Calculated properties

* hafnon (hafnium silicate), pair made of Al replacing Si and B replacing Si, minimum-energy configuration at every charge state: HSE06 (remark: not checked against measurements) charge-state -1 relaxation volume, Fermi level pinned to the valence band edge -0.7 Å^3, relaxation volume in charge state -1 with the Fermi level at the conduction band minimum -4.6 Å^3